Simulation summary

* the Σ53 (6-41)[11-2] symmetric tilt grain boundary in bcc Mo: r2SCAN meta-GGA shortest Mo-Mo contact 2.38 Å